DFT results

Q: What does r2SCAN give for an In atom (with a share of the trapped electrons; neighbours O at 2.12, 2.13, 2.21 and 2.27 Å; nearest metal In at 2.83 Å; 1.78 Å from the defect) at an O vacancy holding one H (charge -1; as H on metal; the missing O was bonded to 3 In and 1 Ga; nearest metals In at 1.6 Å, In at 1.8 Å, In at 2.2 Å, Zn at 3.5 Å and Ga at 3.6 Å) in InGaZnO4 with an amorphous structure (remark: not checked against measurements; a learned potential made the glass; metals trap two of the electrons, and in HSE06 such forms are almost never as stable as charge +1; without the cell's charged background, about 0.2 eV higher per unit of positive charge; with the core hole its sign may differ)?
A: The In 1s BE shift (initial state only) vs. mean In BE of the defect-free film is 0.43 eV and the defect-induced initial-state shift in the In 1s binding energy of the same atom is 0.34 eV.